TPSS predicts that CdCsPbRb [Ama2] (remark: doubtful: it includes the strain energy of another functional's geometry) has an enthalpy of mixing ΔH<sub>mix</sub> from the Cmcm end members Cs<sub>2</sub>CdPb and Rb<sub>2</sub>CdPb of 1.986 meV/atom.
HSE gives Cd<sub>2</sub>Cs<sub>3</sub>Pb<sub>2</sub>Rb [Pm] an enthalpy of mixing ΔH<sub>mix</sub> from the Cmcm end members Cs<sub>2</sub>CdPb and Rb<sub>2</sub>CdPb of 1.855 meV/atom.